Computed values

C7H7ClCuNO (P21/c) was studied in r2SCAN+rVV10, where its mean Bader charge (N) equals -1.32 e, its mean Bader charge (H) equals 0.09 e, its mean Bader charge (Cu) equals 0.65 e, its mean Bader charge (C) equals 0.27 e, its mean Bader charge (O) equals -1.20 e and its mean Bader charge (Cl) equals -0.66 e. Heusler LiAg2In (Fm-3m) was studied in r2SCAN meta-GGA, where its mean Bader charge (Li) equals 0.87 e, its mean Bader charge (Ag) equals -0.52 e and its mean Bader charge (In) equals 0.18 e. C5H10ClN3 (P212121) was studied in r2SCAN+rVV10, where its mean Bader charge (C) equals 0.30 e, its mean Bader charge (H) equals 0.21 e, its mean Bader charge (N) equals -0.94 e and its mean Bader charge (Cl) equals -0.78 e. Al2Pt6B (Fm-3m) was studied in r2SCAN meta-GGA, where its mean Bader charge (Pt) equals -0.76 e, its mean Bader charge (Al) equals 1.98 e and its mean Bader charge (B) equals 0.58 e.